Calculated properties

compound  space group  theory  net magnetic moment μ [μB per atom]
orthorhombic SiTeS  I212121  r²SCAN  0.0
V2FeB4  Immm  GGA-PBE  0.0
Fe5O7F  Cm  r2SCAN+U  0.4
orthorhombic GdMn2PN  Cmcm  r²SCAN  0.0